{"compound": "rhombohedral C4F6", "space_group": "R-3m, No. 166", "method": "rVV10", "frequency of the lowest Γ-point optical mode (negative values denote imaginary frequencies) [cm-1]": -47.25}
{"compound": "hexagonal NaKRbSb", "space_group": "P63mc, No. 186", "method": "PET-MAD-S 1.6+D3(BJ) (machine-learned potential)", "frequency of the lowest Γ-point optical mode (negative values denote imaginary frequencies) [cm-1]": 38.30}
{"compound": "cubic C12O12Ru4S4", "space_group": "I-43m, No. 217", "system": "at 3 GPa", "method": "rVV10", "frequency of the lowest Γ-point optical mode (negative values denote imaginary frequencies) [cm-1]": 79.76}
{"compound": "TiRu2Ni", "space_group": "P4/mmm", "method": "MACE-MPA-0 (machine-learned potential)", "frequency of the lowest Γ-point optical mode (negative values denote imaginary frequencies) [cm-1]": 97.75}
{"compound": "tetragonal In5PtHf", "space_group": "P4/mmm, No. 123", "method": "HSE06 hybrid DFT", "frequency of the lowest Γ-point optical mode (negative values denote imaginary frequencies) [cm-1]": 56.85}
{"compound": "tetragonal Ir5CoSi3", "space_group": "I-4m2, No. 119", "method": "r2SCAN meta-GGA", "remark": "doubtful: the run may have ended in a false, metastable or unconverged electronic or spin state", "frequency of the lowest Γ-point optical mode (negative values denote imaginary frequencies) [cm-1]": -418.6}
{"compound": "tetragonal Cu3Nb2", "space_group": "P4/nmm, No. 129", "method": "PET-OMat-S (machine-learned potential)", "frequency of the lowest Γ-point optical mode (negative values denote imaginary frequencies) [cm-1]": 49.11}
{"compound": "CrMn2Fe", "space_group": "Fm-3m", "method": "DFT (PBEsol)", "remark": "doubtful", "frequency of the lowest Γ-point optical mode (negative values denote imaginary frequencies) [cm-1]": 236.6}
{"compound": "cubic In4Ir", "space_group": "Im-3m, No. 229", "method": "PET-OMat-S (machine-learned potential)", "frequency of the lowest Γ-point optical mode (negative values denote imaginary frequencies) [cm-1]": -41.41}
{"compound": "B2Al3InN6", "space_group": "P1", "method": "PET-OMAD-S (machine-learned potential)", "frequency of the lowest Γ-point optical mode (negative values denote imaginary frequencies) [cm-1]": 172.1}
{"compound": "cubic Sn3Y", "method": "DFT (PBEsol)", "frequency of the lowest Γ-point optical mode (negative values denote imaginary frequencies) [cm-1]": 76.71}
{"compound": "trigonal ZnSnMgSe3", "space_group": "P3m1, No. 156", "method": "PET-OMat-S (machine-learned potential)", "frequency of the lowest Γ-point optical mode (negative values denote imaginary frequencies) [cm-1]": 29.84}